Simulation summary

With HSE06 on r²SCAN geometries, we obtain for an O atom (neighbours Zn at 1.92 Å (which has 4 O), In at 2.04 Å (4 O), In at 2.11 Å (5 O); 3.0 Å from the defect) at an O vacancy (charge 0; the missing O was bonded to 2 In and 1 Ga; nearest metals Ga at 1.6 Å, In at 1.8 Å, In at 2.4 Å, Ga at 3.4 Å and In at 3.6 Å) in underdense amorphous InGaZnO4 of density 4.75 g/cm³ (remark: such values missed their lab check; a learned potential made the glass) a ¹⁷O QCC (C_Q) of 5.10 MHz and an asymmetry parameter η of the electric field gradient tensor of 0.57.